Calculated properties

Compound; System; Functional; Remark; ΔEB(Hf 4f) relative to the same atom in the defect-free system [eV]; Hf 4f ΔBE, initial-state part (with defect minus without, same atom) [eV]; Hf 4f ΔBE, final-state part (with defect minus without, same atom) [eV]
m-HfO2(001)/a-SiO2 heterostructure; "Hf atom (bonded to 6 O at 2.04 to 2.17 Å; 2.1 Å from the defect's centre; 1.6 Å into the monoclinic HfO2 from the interface) at an O vacancy (charge +2; 3.4 Å into the monoclinic HfO2 from the interface) in a stack"; PBEsol ΔSCF on HSE06 geometries; "atoms' shifts narrowly missed their lab check; one small model of the interface; atoms move off their sites; the defect has rebonded away from its first site; the frozen core made Hf's shifts 21% too large in test molecules"; 1.04; 1.09; -0.05